Computed values

With r²SCAN+rVV10, we obtain for a single Al adatom on monolayer 1T-PtS2 (remark: this method missed its lab check on metal adatoms; one such structure, met by chance) an adsorption energy from the free atom, once it has entered or rearranged the surface of -4.608 eV.
Calculations on a single Ti adatom at an A step (with a square microfacet) of Pd(111) with GGA-PBEsol (remark: the same calculation in r2SCAN+rVV10 missed its lab check on metal adatoms; one such structure, met by chance) yield an adsorption energy from the free atom, once it has entered or rearranged the surface of -8.227 eV.
With r²SCAN+rVV10, we obtain for a single Hf adatom on uncoated AlN(10-10) (remark: this method missed its lab check on metal adatoms; one such structure, met by chance) an adsorption energy from the free atom, once it has entered or rearranged the surface of -6.100 eV.
Calculations on a single Ru adatom at an A step (with a square microfacet) of Au(111) with r²SCAN+rVV10 (remark: this method missed its lab check on metal adatoms; one such structure, met by chance) yield an adsorption energy from the free atom, once it has entered or rearranged the surface of -4.738 eV.
Calculations on a single Ni atom adsorbed on Ag(110) with r²SCAN+rVV10 (remark: this method missed its lab check on metal adatoms; one such structure, met by chance) yield an adsorption energy from the free atom, once it has entered or rearranged the surface of -3.423 eV.
With GGA-PBEsol, we obtain for a single N atom adsorbed on Zr(0001) (remark: not checked against measurements; one such structure, met by chance) an adsorption energy from the free atom, once it has entered or rearranged the surface of -9.206 eV.
With r²SCAN+rVV10, we obtain for single-atom C on monolayer h-BN (remark: not checked against measurements; one such structure, met by chance) an adsorption energy from the free atom, once it has entered or rearranged the surface of -1.483 eV.
Calculations on a single Mn adatom at an A step (with a square microfacet) of Ti(0001) with GGA-PBEsol (remark: the same calculation in r2SCAN+rVV10 missed its lab check on metal adatoms; functionals disagree on its spin; one such structure, met by chance) yield an adsorption energy from the free atom, once it has entered or rearranged the surface of -4.560 eV.